First-principles data

MgCdZnSe3 (#156) by DFT (r2SCAN) → lattice constant a 4.179 Å, unit cell dimension c 10.28 Å
Pt3Cu (#166), (10-10) facet, 5.5-Å-thick slab by hybrid DFT (HSE06) → density of electronic states g(E) within roughly 0.2 eV on either side of the Fermi level 0.794 states/eV per atom
UMoC2 (#62) by rVV10 (remark: doubtful: it includes the strain energy of another functional's geometry) → formation energy -0.4 eV atom⁻¹
CsSnSb (#186), silicon on the antimony site (Si_Sb), on 1 of 8 sublattice sites by PBE0 (remark: doubtful) → calculated largest spacing between adjacent energy levels near the Fermi level 0.316 eV, calculated HOMO-LUMO energy gap ΔEHL 0.316 eV